Computed values

compound & symmetry & system & functional & result \\
\hline
V$_4$GaSn & P4/mmm & at the lattice parameters of V$_4$GaGe & r2SCAN & average distance from each atom to its closest neighbor 2.553 Å; average distance from the Sn site to its 10 nearest neighbors 2.717 Å \\
FrOsF6 & R-3m & - & HSE06+SOC & calculated E$_{gap}$ 3.30 eV \\
BaSrMgB$_2$S$_6$ & Cm & +2% biaxial strain parallel to (100) & HSE06 & calculated direct band gap 2.733 eV \\
Zn$_2$Ge$_2$P$_2$SbAs & P1 & - & WC & calculated E$_{gap}$ 0.42 eV \\
Sn3Se4Te2 & P-3m1 & +1.6% uniaxial strain along [11-20] & r2SCAN-L & electronic density of states near the Fermi level (within about 0.2 eV) 0.146 states/eV per atom \\
Pt$_8$Ag & I4/mmm & - & EAM (force field) & volume 15.1 A^3/atom \\
YZn2AlSi & Imm2 & - & PET-OMat-S (machine-learned potential) & volume 17.9 A^3/atom \\
Al$_5$N$_2$P$_2$As & R3m & ε = -3% along [1-100], all other strain components zero & PET-OMat-S (machine-learned potential) & E$_{strained}$ − E$_{unstrained}$ 6.944 meV/atom; stress along the uniaxial loading direction (positive for tension) -4.523 GPa \\